Simulation summary

gas-phase reaction BCl2(OtBu) → BCl2 + OtBu
functional: CCSD(T)//PBE0-D3(BJ)
remark: not checked against measurements
bond dissociation enthalpy at 298 K: 567.9 kJ/mol

reaction HBr + Ga(OH)2(NHGa(OH)2(H2O))(H2O) → Ga(OH)2(NH2)(H2O) + GaBr(OH)2(H2O) in water, pure water as a continuum only, non-dissociated solutes at 1 mol/L
functional: r2SCAN-D4/SMD//B3LYP-D4
remark: checked against only a few measurements
Gibbs energy of reaction at 25 °C: -80.4 kJ/mol

Ti(HF)NF(ads) → TiNF(ads) + HF(ads) on mixed-terminated (N/Ti) TiN(100)
functional: harmonic transition-state theory on optB88-vdW//rev-vdW-DF2
remark: the same calculation in rev-vdW-DF2 missed its lab check on barriers; freeing the products takes more than this barrier; a reactant or product has no intact minimum
log10 of the forward rate constant in s⁻¹ (200 °C): 9.4
log10 of the forward rate constant in s⁻¹ (300 °C): 10.0
log10 of the forward rate constant in s⁻¹ (400 °C): 10.4

c-Si, C_Si–Sb_Si pair, charge 0, spin 1/2, about C3v symmetry, nucleus: Si with 4 Si at 2.36 Å, 8.08 Å from the atom with the most spin, mean of 3 alike
functional: DD-PBE0 on HSE06 geometries
remark: the isotropic part lacks core polarization
isotropic ²⁹Si hyperfine coupling a: -21.1 MHz
axial ²⁹Si hyperfine coupling b (A∥ = a + 2b): -1.14 MHz

free-standing (101) slab of polar orthorhombic (Pca21) HfO2 with 8 cation layers, polar axis [001], NH occupying surface O sites at a coverage of 3 per 36 Å² on each face
functional: r2SCAN+rVV10
remark: not checked against measurements; it may have no barrier to the lower form; only metastable
mean bond length of N bound to 4 cations (inside the film): 2.13 Å
mean Bader charge of N bound to 4 cations (inside the film): -1.66 e

clean Mo(110) surface, C atom (bonded to H and 2 C; one of 2 alike) of intact adsorbed MgCp2, surface concentration Γ = 0.89 nm⁻²
functional: r2SCAN ΔSCF on r2SCAN+rVV10 geometries
remark: its lab check passed, but had no case like this; partly dissociated, with a bond stretched by over 18%
core-level C 1s binding energy (from the Fermi level, calibrated to one measured line): 284.32 eV

Ir (fcc) sigma-3 (111)[1-10] symmetric tilt grain boundary containing Cl, 1 solute atom per 0.77 nm²
functional: r2SCAN
remark: not checked against measurements
free-surface segregation energy from a substitutional site in bulk Ir (negative if bound) (solute at its most stable site on either fracture surface): -6.27 eV

H3PO4-induced Ti–O bond scission in Ti(OH)3-OSi(OH)3 (a cluster representing titanium silicate) in water, 3 added explicit waters, c(etchant) = 1 mol/L, via initial addition of the new group to the metal
functional: r2SCAN-D4/SMD//B3LYP-D4
remark: this method missed its lab check; the metal has fewer neighbors than in many solids, so may react far more easily than its film; the metal may hold too few waters; ωB97M-V's barriers on metals are below measured ones; forms with a further bridge, which can be much lower, were left out
Gibbs energy barrier at 25 °C (largest rise from the reactants or any minimum reached first, even off the path): 48.2 kJ/mol
log10 of the Eyring rate per bond in s⁻¹ (25 °C, 1 mol/L of etchant): 4.4